Relaxed structures from a DFT study of these cases:
- ethanol adsorbed on wurtzite CoO(0001) with 5.7 bridging OH per nm² (a model of cobalt's native oxide)
- the reaction OH* + EtOH → OEt* + H2O (EtOH = ethanol) on wurtzite CoO(0001) with 5.7 bridging OH per nm² (a model of cobalt's native oxide)
- the reaction EtOH → OEt* + H* (by O-H scission; EtOH = ethanol) on wurtzite CoO(0001) with 5.7 bridging OH per nm² (a model of cobalt's native oxide)

They can include metastable forms and reference structures, such as a clean host or a free molecule. Learned potentials proposed many of the starting structures, and made any amorphous part.

A slab (C2Co48H22O57), relaxed in r2SCAN+rVV10 with the first 40 atoms held:
129
Lattice="12.7368 0 0 -6.3684 11.0304 0 0 0 27.5" pbc="T T F"
H 1.754 0.906 6.001
H 8.122 0.905 6.001
H 0.161 3.662 6
H 6.529 3.664 6.001
H -1.429 6.42 6.001
H 4.937 6.42 6.001
H -3.023 9.176 6.001
H 3.343 9.178 6.001
O 1.616 0.842 6.953
O 7.983 0.842 6.953
O 4.662 0.851 7.036
O 11.029 0.853 7.035
O 0.023 3.598 6.952
O 3.07 3.609 7.035
O 6.391 3.6 6.953
O 9.437 3.61 7.036
O -1.568 6.356 6.953
O 1.477 6.366 7.036
O 4.799 6.357 6.953
O 7.845 6.368 7.035
O -3.161 9.113 6.953
O -0.115 9.124 7.035
O 3.206 9.114 6.953
O 6.253 9.126 7.036
Co -0.131 1.685 7.573
Co 6.238 1.686 7.574
Co -1.722 4.443 7.574
Co 4.645 4.444 7.574
Co -3.314 7.199 7.574
Co 3.053 7.201 7.574
Co -4.906 9.958 7.574
Co 1.46 9.959 7.574
Co 3.228 1.888 7.74
Co 9.595 1.89 7.74
Co 1.635 4.645 7.739
Co 8.002 4.647 7.74
Co 0.044 7.403 7.741
Co 6.411 7.405 7.74
Co -1.55 10.16 7.74
Co 4.818 10.162 7.739
O 6.364 1.793 9.521
O -0.078 1.906 9.5
O 4.785 4.517 9.527
O -1.69 4.667 9.524
O 3.146 7.318 9.524
O -3.294 7.397 9.519
O -4.849 10.145 9.521
O 1.548 10.082 9.53
O 3.182 1.817 9.674
O 9.548 1.899 9.685
O 1.658 4.566 9.7
O 7.917 4.664 9.714
O 0.037 7.294 9.701
O 6.334 7.414 9.693
O -1.553 10.025 9.68
O 4.742 10.147 9.7
Co 1.501 0.961 10.14
Co -0.069 3.755 10.097
Co 4.74 6.376 10.128
Co 7.943 0.874 10.177
Co 6.357 3.608 10.247
Co -1.696 6.52 10.181
Co -3.257 9.227 10.199
Co 3.128 9.154 10.199
Co 4.78 0.861 10.26
Co 11.15 0.968 10.33
Co 9.51 3.754 10.337
Co 3.242 3.639 10.389
Co 1.631 6.401 10.399
Co 7.917 6.518 10.412
Co 0.034 9.137 10.397
Co 6.348 9.258 10.379
O -0.129 3.833 12.017
O 4.806 6.178 12.036
O 8.175 0.813 12.119
O 1.396 1.062 12.05
O -1.774 6.646 12.099
O 3.141 9.006 12.11
O -3.286 9.35 12.108
O 4.762 0.829 12.192
O 6.538 3.387 12.17
O 11.137 1.02 12.332
O 3.317 3.541 12.381
O 9.486 3.899 12.416
O 1.692 6.298 12.404
O 7.875 6.632 12.383
O 0.139 9.037 12.357
O 6.3 9.339 12.37
Co 9.519 2.049 12.514
Co 6.481 1.558 12.748
Co -1.58 4.838 12.742
Co -0.037 2.068 12.849
Co 1.602 4.395 12.847
Co 4.99 4.432 12.842
Co 3.353 7.231 12.843
Co 6.159 7.425 12.844
Co -4.8 10.314 12.831
Co 3.132 1.64 12.863
Co -0.026 7.177 12.876
Co 4.585 10.159 12.87
Co 7.8 4.75 13.022
Co -3.24 7.647 13.029
Co -1.515 10.009 12.985
Co 1.716 10.047 13.073
O 6.511 0.066 14.097
O 2.51 0.35 14.24
O 0.932 3.123 14.232
O 4.739 7.529 14.247
O 6.278 4.852 14.286
O -0.685 5.836 14.288
O -2.204 8.784 14.383
O 3.288 10.279 14.356
O -3.286 6.01 14.639
H 1.503 2.636 14.838
H -0.079 5.295 14.81
H 6.058 5.635 14.806
H -2.301 5.94 14.786
H 4.594 8.307 14.799
H -3.267 10.876 14.812
H 9.692 0.001 14.954
H -1.586 8.386 15.004
C 6.474 0.24 15.5
H 6.669 2.397 15.497
H 9.058 6.33 15.457
H 8.206 1.531 15.584
H 5.428 0.262 15.841
C 7.167 1.521 15.927
H 0.584 10.406 15.982
H 7.165 1.629 17.015
